Simulation summary

Calculations on LiZnSb [#216] with G0W0 with the Wannier-Mott model (from r2SCAN) (remark: with the binding by the Wannier-Mott model) yield an energy of the lowest direct exciton by G0W0 and the Bethe-Salpeter equation of 1.63 eV. Calculations on Tm3N2 [P-3m1] with r2SCAN+D4 yield a bulk modulus of 119 GPa. With hybrid DFT (HSE06), we obtain for Tl₂Zr(BO₃)₂ [#166] a calculated least direct gap of 4.78 eV and a calculated band gap with spin-orbit coupling of 4.52 eV. Calculations on Sr₂Ga₂O₅ [#61] with r2SCAN+rVV10 yield a depth of the self-trapped hole's level of 2.00 eV and a hole self-trapping energy of 0.808 eV. Calculations on Ca4P2O [I4/mmm] with r2SCAN+rVV10 yield a volume of 21.4 Å³/atom. With DFT (r2SCAN), we obtain for Nb₄AlC₂ [#194] a net moment of 0.00 μB/atom. Calculations on a vanadium-on-Sc substitution in Sc₂O₃ [#167] with the study of a defect (r2SCAN, against HSE06's band edges) yield a defect's formation energy in mid-gap, under the growth that favours it of 0.42 eV. With r2SCAN+rVV10, we obtain for KAlTe₂(301) surface [#140] a surface energy of 0.39 J/m2. Calculations on CuGeAsSe [Pca21] with DFT (r2SCAN) yield an electronic permittivity by r2SCAN of 16.39. Calculations on MgZn2S3 [Cc] with DD-r2SCANH with spin-orbit coupling yield an excess of the least direct gap over the band gap by DD-r2SCANH of 0.00 eV. Calculations on CaCu₂SnSe₄ [#82] with DFT (r2SCAN) yield a net moment of 0.00 μB/atom. Calculations on Fe₄CoAl₂ [#166] with DFT (r2SCAN) yield an energy of formation of -0.21 eV/atom.